DFT results

formula  case  functional  remark  result
β-Si₃N₄(0001) with NH₂ at 6.0 × 10¹⁴ cm⁻² and NH at 6.0 × 10¹⁴ cm⁻²  reaction Ga-N-H* + SiH2I2 → Ga-N-SiH2I* + HI (next cycle's ligand exchange; following N-H* + GaMe3 → N-GaMe2* + CH4 and then N-GaMe2* + NH3 → N-GaMe(NH2)* + CH4 and then N-GaMe(NH2)* + NH3 → N-Ga(NH2)2* + CH4; the grafted Ga is bonded to one N and one NH2 of the surface), calculated in a cell of 1.50 square nanometers  RPBE//r²SCAN+rVV10  not checked against measurements  reactant adsorption energy (negative if bound) -0.55 eV; ΔE_rxn (separated reactants → separated products) 0.24 eV; reaction energy ΔE at the best site sampled, with reactants and products at infinite separation 0.12 eV; reaction energy ΔEr before product desorption, referenced to the separated reactants -0.58 eV; ΔE for desorption of the volatile product 0.82 eV
Ge(111) with a single hydrogen atom chemisorbed on each first-layer germanium atom  etch step (*Ge)SiHCl2 + HCl(g) → *GeH + SiHCl3(g) (HCl breaking the last Si-Ge back bond), computational cell spanning 1.25 nm² in the surface plane  RPBE//r²SCAN+rVV10  not checked against measurements  reactant adsorption energy (negative if bound) 0.06 eV; ΔE (separated reactants → separated products) -0.81 eV; reaction energy before product desorption (relative to isolated reactants) -0.60 eV; energy required to desorb the volatile reaction product -0.21 eV
bare HfO₂(1̄11) slab of the monoclinic polymorph  reaction SiH(NMe2)3 → SiH(NMe2)2* + NMe2* (dissociative adsorption), cell cross-section 1.31 nm² parallel to the surface  r²SCAN+rVV10  not checked against measurements  adsorption energy before reaction (negative if bound) -1.98 eV; energy change on going from the separated reactants to the product -2.16 eV; product energy referenced to the separated reactants, at the energetically preferred site found -2.77 eV
α-cristobalite SiO2(101) with 4.9 single silanols per nm²  reaction O-H* + SiH3(NEt2) → O-SiH3* + HNEt2 (first ligand exchange), 1.63 nm² cell  HSE06-D3(BJ)//r²SCAN+rVV10 with a ωB97M-V cluster correction  not checked against measurements  reactant adsorption energy (negative if bound) -0.81 eV; ΔE_rxn (separated reactants → separated products) -0.71 eV; reaction energy ΔEr before product desorption, referenced to the separated reactants -1.43 eV; ΔE for desorption of the volatile product 0.72 eV
Si0.5Ge0.5(100)-(2×1), with one Cl on each dimer atom  etch step (*Ge)(*Si)GeCl2 + H(g) → (*Ge)GeHCl2 + *Si• (H• breaking the Ge-Si back bond, from the Ge side; once the site has reacted with 1 Cl2), at a site with one Ge that starts bonded to Cl at 2.18, Cl at 2.27, Si at 2.44 and Ge at 2.52 Å, whose 2.44 Å bond breaks, 1.22 nm² cell  RPBE//r²SCAN+rVV10  not checked against measurements; includes the strain of a crowded layer; one random arrangement of the alloy  reactant adsorption energy (negative if bound) 0.07 eV; E_rxn (product minus isolated reactants) -1.27 eV; net energy change from non-interacting reactants to product at the preferred site among those tested -1.86 eV
bare GaAs(110)  etch step SOCl2(g) → Cl (on 1 Ga) + SOCl (on 1 As) (SOCl2 breaking its S-Cl bond), 1.35 nm² cell  r²SCAN+rVV10  not checked against measurements  reactant adsorption energy (negative if bound) -0.63 eV; E_rxn (product minus isolated reactants) -1.71 eV
(100) silicon with a 2×1 dimer reconstruction and every dimer atom singly H-terminated  etch step Br2(g) → Br (held as an anion, near the surface but with no covalent bond to it) + Br (on a further Si and its neighbour Si), with the surface's Si-Si parted (the first reaction of Br2 near the Si-Si dimer bond of (*Si)2(*SiH)SiBr), computational cell spanning 1.18 nm² in the surface plane  rev-vdW-DF2//r²SCAN+rVV10  not checked against measurements  reactant adsorption energy (negative if bound) -0.42 eV; E_rxn (product minus isolated reactants) -0.12 eV
α-AlF₃(011̄2) at the pentacoordinated surface site  ligand transfer F* + SOCl2 → Cl* + SOFCl, which hands Cl to a top Al atom (originally bonded to 5 F), simulation cell with a 1.92 nm² cross-section parallel to the surface  HSE06-D3(BJ)//r²SCAN+rVV10  not checked against measurements  adsorption energy before reaction (negative if bound) -1.46 eV; ΔE from separated reactants to adsorbed products, prior to desorption 0.09 eV
hydroxylated wurtzite ZnO(101̄0) with 3.0 singly coordinated (terminal) OH, 3.0 bridging OH and 3.0 H₂O per nm²  reaction O-H* + ZrCp(NMe2)3 → O-Zr(C5H5)(NMe2)2* + HNMe2 (first ligand exchange), cell cross-section 1.34 nm² parallel to the surface  HSE06-D3(BJ)//r²SCAN+rVV10  not checked against measurements  adsorption energy before reaction (negative if bound) -0.99 eV; ΔE_rxn from the separated reactants to the separated products -1.73 eV; energy of the adsorbed products relative to the separated reactants, before desorption -1.78 eV; energy cost of desorbing the gaseous product from the surface 0.05 eV
unmodified (1̄11) face of monoclinic-phase ZrO₂  ligand transfer O* + COF2 → O-COF* + F*, which hands F to a top Zr atom (originally bonded to 6 O), simulation cell with a 1.33 nm² cross-section parallel to the surface  rev-vdW-DF2//r²SCAN+rVV10  not checked against measurements  adsorption energy before reaction (negative if bound) -1.49 eV; energy change of reaction from isolated reactants to product, best site found -2.71 eV
ZnF₂ surface with (110) orientation  ligand transfer F* + Zn(CH3)2 → CH3* + ZnF(CH3), which hands CH3 to a top Zn atom (originally bonded to 5 F), simulation cell with a 1.65 nm² cross-section parallel to the surface  r²SCAN+rVV10  not checked against measurements  adsorption energy before reaction (negative if bound) -0.85 eV; ΔE_rxn (separated reactants → separated products) 1.15 eV; ΔE from separated reactants to adsorbed products, prior to desorption -0.79 eV; desorption energy of the gaseous reaction product 1.94 eV; reaction energy ΔE = E(separated products) − E(separated reactants), lowest-energy surface structure found 1.02 eV
bare β-Ga₂O₃(010) slab  etch step PF3(g) → F (on 2 Ga) + PF2 (on 1 Ga and 1 O), with the surface's Ga-O parted (PF3 breaking its P-F bond), computational cell spanning 1.37 nm² in the surface plane  HSE06-D3(BJ)//r²SCAN+rVV10  not checked against measurements; the adsorbed state is a chemically bound adduct; the path starts from an adduct; the surface is metastable, as it has a lower form  reactant adsorption energy (negative if bound) -1.16 eV